DFT results

formula  space group  system  functional  result  lab value
Sc-Ni-Sn compound Sc2Ni2Sn  P4/mbm  -  DFT-PBEsol  smallest principal value of the plasma frequency tensor 3.08 eV; ωp (maximum over directions) 5.66 eV; rms group velocity of electrons at the Fermi energy 3.85 10⁵ m/s; resistivity × mean free path (ρλ) 12.5 10⁻¹⁶ Ω m²; (ρλ)_min (best transport axis) 7.4 10⁻¹⁶ Ω m²; resistivity times electron mean free path along the axis where the product is largest 19.1 10⁻¹⁶ Ω m²  -
pyrochlore La2Hf2O7  -  -  G0W0@r²SCAN (with r²SCAN's spin-orbit coupling added)  computed smallest direct gap from G0W0 with spin-orbit coupling 6.42 eV; computed energy of the minimum direct gap above Eg in G₀W₀ with SO coupling 0.00 eV  -
Ru-Ga compound RuGa12  Im-3m  -  anisotropic Eliashberg theory in r²SCAN  anisotropic Eliashberg Tc (r2SCAN, with any spin-orbit correction) 0.5 K  -
Ta6C3N  R3  -  the bands' velocities (r²SCAN, with PBEsol's spin-orbit correction)  plasma energy ħω_p (r2SCAN) 3.05 eV  -
NiAl2  I4/mmm  -  r²SCAN with the coupling to phonons  Sommerfeld constant from r2SCAN with any spin-orbit coupling correction included 3.40 mJ/(mol K²)  -
PtVO4 (platinum vanadium oxide)  I4_1md  -  DFT-r2SCAN  ρ 8.29 g/cm^3; decomposition energy (negative if stable) 29 meV per atom; atomisation energy per atom 5.25 eV atom⁻¹  -
AuGaTeS  Cc  -  r²SCAN+rVV10  net magnetic moment μ 0.0 μ_B/atom  -
Pt5ZnAs  P4/mmm  -  DFT-r2SCAN  net magnetic moment μ 0.0 μ_B/atom  -
SrRhP (strontium rhodium phosphide)  P2_1/c  -  Meep, on r²SCAN+rVV10  wire-grid extinction ratio (ER) at λ = 365 nm 17.5 dB; transmission of the wire grid at 365 nm 64 %  -
MgTi2O4 (magnesium titanium oxide)  Cmcm  -  r²SCAN+rVV10  ρ 4.51 g/cm^3; decomposition energy (negative if stable) 51 meV per atom; atomisation energy per atom 6.42 eV atom⁻¹; electronic density of states at the Fermi level N(EF) 0.33 per eV per atom  MgTi2O4 (spinel, Fd-3m): density = 4.05 g/cm³ (pycnometry)
ZnNiF6 (zinc nickel fluoride)  R-3  -  r²SCAN+rVV10  cell volume per atom 11 A^3/atom  -
Li-Np-Rh compound LiNpRh2  Fm-3m  -  DFT-r2SCAN  ρ 11.42 g/cm^3; decomposition energy (negative if stable) -58 meV per atom; atomisation energy per atom 4.73 eV atom⁻¹; electronic density of states at the Fermi level N(EF) 0.78 per eV per atom  -
(010)-oriented InSi3C3N surface  Pm  -  DFT-r2SCAN  surface energy σ 2.2 J m-2  -
Y2GeAs  Cmcm  -  phonons alone in r²SCAN, at 300 K  electronic mean free path ℓ at room temperature from r²SCAN, with any spin–orbit coupling correction included 7.3 nm; ρph(300 K) from r2SCAN with any SOC correction 56.49 μΩ·cm  -
CaBi4S7 (calcium bismuth sulfide)  C2/m  -  DFT-HSE06  computed direct band gap 1.61 eV  -
(100)-oriented spinel ZnCo2O4 surface  -  nonmagnetic calculation  DFT-r2SCAN  valence band maximum below the vacuum level 4.6 eV  -